formula  case  functional  remark  result
thermal ALD of rhodium on Rh(211) from (1,5-cyclooctadiene)(cyclopentadienyl)rhodium and O$_{2}$  doses: 10 Pa for 2 s then 100 Pa for 10 s, with 5 s purges, cod: 1,5-cyclooctadiene  a mean-field microkinetic model on rev-vdW-DF2 (worse than guessing on published processes)  this model missed its lab check; depends on steps whose barriers are unknown; every site acts as a step edge in the model; the precursor already loosens a ligand as it lands; the model has no sink for the precursor's carbon, so any that stays limits growth; no sign that the precursor is stable; crowding rests on a rough rule; saturation is unsure, as dense layers rebuild the surface; the precursor may go on decomposing, so the real window may end far lower; the film may be impure  upper temperature limit of the ALD window (scanned from 50 to 400 °C) 400 °C
TiI₄* on Si-terminated C54-TiSi₂(111) precovered by I* at 5.9 nm⁻²  periodic surface cell of 1.36 square nanometres  rev-vdW-DF2  the layer has a lower arrangement that the search missed  net adsorbate charge (Bader partitioning of the electron density) -0.02 e; adsorption-induced work function shift Δφ 0.01 eV; highest adsorbate normal-mode frequency (harmonic approximation) 321 cm-1
hydroxylated (-111) face of monoclinic-phase HfO$_{2}$ with singly coordinated OH at 2.3 nm⁻² and bridging OH at 2.3 nm⁻²  band of the Mo-C stretch of C bonded to Mo and O (the higher in wavenumber of 2 such; one mode per cell) at the reacting site after the step Mo(CO)6 → Mo(CO)5* + CO, 1.3 nm² cell  r²SCAN+rVV10  such values missed their lab check in r2SCAN+rVV10; the product may have lower forms  harmonic vibrational wavenumber ν̃ 480 cm-1; harmonic frequency of the deuterated isotopologue (D replacing H) 480 cm-1
corundum (Al$_{2}$O$_{3}$)  La substituting for Al neighboring Zn substituting for Al (LaAl–ZnAl), charge 0, spin 1/2, about C1 symmetry, nucleus: Al with 6 O at 1.80 to 1.98 Å, 1.97 Å from the atom with the most spin  DFT-HSE06  -  spin density integrated over the atom's Voronoi cell -0.008 electrons; local s-channel spin population (PAW-sphere projection) -0.002 electrons; spin-up minus spin-down p occupation in the atom's PAW sphere -0.004 electrons; N$_{d}$↑ − N$_{d}$↓ in the atom's PAW sphere -0.002 electrons
fluorinated monoclinic ZrO2(001), with 7.5 bridging F per nm²  etch step HBr(g) → Br (on 1 Zr) + H (on 1 O) (HBr splitting its H-Br bond, starting over Zr and O), 1.07 nm² cell  r²SCAN+rVV10  not checked against measurements  product energy relative to the separated reactants -1.33 eV
gaseous Ru(vtms)(CO)3  name: tricarbonyl(vinyltrimethylsilane)ruthenium  r²SCAN-D4//ωB97X-D3(BJ)  not checked against measurements  first vertical ionization energy 7.69 eV; adiabatic ionization potential 7.19 eV; vertical electron affinity (VEA) 0.53 eV; adiabatic electron affinity EA_ad (anion undergoes rearrangement) 1.90 eV; anion vertical detachment energy (after anion rearrangement) 2.43 eV
an adlayer of atomic Cl on Al/Cu-terminated η2-CuAl(001) (axes b < c < a)  1.23 nm² cell  r²SCAN+rVV10//rev-vdW-DF2  not checked against measurements; the surface itself rearranges; may be far too high, as forms that rebuild the surface were set aside  adlayer formation energy per adsorbate at 10.6/nm², with gas-phase Cl$_{2}$ as the reference state -2.23 eV
Si(110) with every top Si atom bearing a single F  etch step (*Si)SiF3 + Br(g) → *Si• + SiBrF3(g) (Br• breaking the last Si-Si back bond; once the site has reacted with 2 F2), 1.25 nm² cell  rev-vdW-DF2//r²SCAN+rVV10  not checked against measurements  product desorption energy 0.23 eV